Simulation summary

Crystal & Space group & Case & Method & Remark & Result & experimental value \\
\hline
manganese sulfide (MnS) & P6$_{3}$/mmc & - & PBEsol & not the ground state & density 5.829 g cm⁻³; average distance from each atom to its closest neighbor 2.319 Å; a 3.170 Å; c 5.696 Å; average of the 8 shortest interatomic distances from the Mn site 2.451 Å & MnS (Fm-3m): density 3990 kg/m³ (298 K) \\
Pt2CoRuSi4 & Pm & - & PBE & - & density 9.798 g cm⁻³; average distance from each atom to its closest neighbor 2.384 Å; a 5.476 Å; unit cell dimension b 3.312 Å; c 6.192 Å; ∠(a, c) of the conventional cell 90.38 degrees & - \\
InGa$_{3}$Sb$_{2}$As$_{2}$ & Amm2 & - & LDA & - & density 5.665 g cm⁻³; average distance from each atom to its closest neighbor 2.529 Å; a 4.189 Å; unit cell dimension b 8.426 Å; c 11.91 Å; average of the 4 shortest interatomic distances from the Sb site 2.639 Å & - \\
VPd$_{2}$Te$_{4}$Se$_{2}$ & P3m1 & - & PBE+D3(BJ) & - & density 7.604 g cm⁻³; average distance from each atom to its closest neighbor 2.636 Å; a 3.853 Å; c 15.83 Å; average of the 6 shortest interatomic distances from the V site 2.723 Å & - \\
CuIn$_{2}$ & Immm & - & PBEsol & - & density 8.146 g cm⁻³; average distance from each atom to its closest neighbor 2.656 Å; a 3.694 Å; unit cell dimension b 4.021 Å; c 8.046 Å; average of the 12 shortest interatomic distances from the Cu site 3.094 Å & - \\
MgCdZn$_{2}$S$_{4}$ & P3m1 & P3m1 ordered phase, 10% dissimilar pairs & r2SCAN & - & density 3.779 g cm⁻³; average distance from each atom to its closest neighbor 2.389 Å; a 3.934 Å; c 25.95 Å & - \\
Pb$_{2}$SSe & P3m1 & - & PBE & - & density 6.214 g cm⁻³; average distance from each atom to its closest neighbor 2.905 Å; a 5.112 Å; c 6.205 Å; average of the 4 shortest interatomic distances from the Pb site 2.949 Å & - \\
HfMoN2 & P-3m1 & - & PBE & - & density 11.39 g cm⁻³; average distance from each atom to its closest neighbor 2.229 Å; a 2.962 Å; c 5.805 Å; average of the 6 shortest interatomic distances from the Hf site 2.271 Å & - \\